Simulation summary

Y2InP [R-3m]; LDA; mean Fermi velocity 4.662 10⁵ m/s
TaRuNiAl [F-43m]; r²SCAN+rVV10; mean Fermi velocity 3.439 10⁵ m/s
L12 PtCu3, +1.2% (001) biaxial strain; r²SCAN (remark: doubtful); mean Fermi velocity 6.063 10⁵ m/s
CaZrCo2 [P4/mmm], lattice parameters set to CaZrIr2 values; HLE17 (remark: doubtful); mean Fermi velocity 3.985 10⁵ m/s
Pd2PtSn [P4/mmm], -1.5% biaxial strain in the (001) plane; MS-B86bl; mean Fermi velocity 2.695 10⁵ m/s; energy relative to the unstrained cell 7.338 meV/atom; mean in-plane stress, positive in tension -4.626 GPa
VNi2Ag [P4/mmm]; HSE (remark: doubtful); mean Fermi velocity 4.826 10⁵ m/s
CaSn2Sb [P4/mmm]; GGA-PBEsol (remark: doubtful); mean Fermi velocity 6.988 10⁵ m/s
ScZnGaSi [Pmmm], lattice parameters set to ScZnGaAl values; LDA (remark: doubtful); mean Fermi velocity 6.360 10⁵ m/s